First-principles data

compound; case; method; remark; (+2/+1) charge transition level above the a-ZrO2 VBM [eV]
defect complex of an oxygen vacancy and an added hydrogen atom near the a-ZrO2/a-Al2O3 heterointerface; 0.6 Å into the amorphous ZrO2 from interface 1; TASK; "one site in one model; a metastable level in HSE06; the glass itself may hold the carrier; the passivant doesn't stay bonded at the defect; a nearby site is lower; a lower state of another sort isn't counted; includes a wider rearrangement of the stack; its depth differs with its charge; the same calculation in HSE06 missed its lab check"; 0.96